Calculated properties

ZrCr₆Ge₆ (10-11) surface in No. 191, 11.5 Å thick film
functional: MS-PBEl
workfunction: 4.48 eV

Cr2Fe5 in I4/mmm, (101) surface, 8.4 Å film
functional: r²SCAN
remark: doubtful
workfunction: 3.90 eV

Mn₂Ge (100) surface in No. 139, 8.8 Å thick film
functional: r²SCAN
workfunction: 4.12 eV

La₂Cu₃Ga₆ (10-10) surface in No. 189, 19.7 Å thick film
functional: HISS
remark: doubtful: the cells may differ in a second way, such as a distortion that only some of them made, so their differences needn't come from the stated change
workfunction: 3.61 eV

Mg₃Y₂Co₂ (100) surface in No. 65, 7.4 Å thick film
functional: HISS
workfunction: 3.35 eV

LaScPt₂Ge₂ (10-10) surface in No. 164, 7.6 Å thick film
functional: vdW-DF-C09
workfunction: 4.53 eV

Zr₂CoGe (001) surface in No. 11, 13.7 Å thick film
functional: r²SCAN+rVV10
workfunction: 2.94 eV

HgAs₂ (10-11) surface in No. 164, 13.9 Å thick film
functional: sX-LDA
workfunction: 4.82 eV

CaMn₄Ge₆ (001) surface in No. 121, 13.1 Å thick film
functional: PBEsol
workfunction: 4.97 eV

Sc₃AgAl₃Ge₂ (10-10) surface in No. 189, 17.5 Å thick film
functional: LDA
workfunction: 3.40 eV

PdAu₂Sn₂ (001) surface in No. 15, 6.6 Å thick film
functional: HISS
workfunction: 4.35 eV

Au2Ga2Sn in P63/mmc, (0001) surface, 19.1 Å film
functional: HSE06
remark: doubtful
workfunction: 4.03 eV

Ba₃Ag₅, (110) thin film, slab thickness of about 9 Å
functional: PBEsol
workfunction: 2.65 eV

TiMnIrGe (110) surface in No. 216, 8.4 Å thick film
functional: HSE06
remark: doubtful
workfunction: 4.46 eV

YTi₆Sn₄ (10-11) surface in No. 166, 9.6 Å thick film
functional: HSE06
workfunction: 3.80 eV

AuBi2Sb in R-3m, (10-10) surface, 3.7 Å film
functional: PBEsol
workfunction: 4.32 eV